crystal, system, theory, remark, energy barrier measured from the isolated adsorbed reactants [eV]
the reaction Ru(cymene)(tmm)* + O* → Ru(cymene)* + CH2C(CH2)CH2O* on Ru(0001) precovered with 7.5 O per nm², "1.59 nm² cell, cymene: p-cymene, tmm: trimethylenemethane", RPBE//rev-vdW-DF2, "only an estimate, as no saddle converged", 0.92
Zn(C2H5)2_ads + MoO2I2_ads → Zn(C2H5)2I_ads + MoO2I_ads over Mo(110), -, r2SCAN+rVV10//rev-vdW-DF2, "the same calculation in rev-vdW-DF2 missed its lab check; only an estimate, as no saddle converged; a reactant or product has no intact minimum", 1.06